{"compound": "ScIn3N4", "space_group": "Pm-3m", "method": "DFT-r2SCAN", "incompressibility [GPa]": 192}
{"compound": "B2 NiAl", "space_group": "Pm-3m", "system": "on the lattice of IrAl", "measured": "unstrained NiAl (Pm-3m): bulk modulus 166 GPa", "method": "CHGNet 0.3.0 (machine-learned potential)", "incompressibility [GPa]": 87}
{"compound": "InGa2N3", "space_group": "I-4m2", "method": "PET-OMat-S (machine-learned potential)", "incompressibility [GPa]": 147}
{"compound": "Hf4C3N", "space_group": "Pm-3m", "method": "MACE-MPA-0 (machine-learned potential)", "incompressibility [GPa]": 304}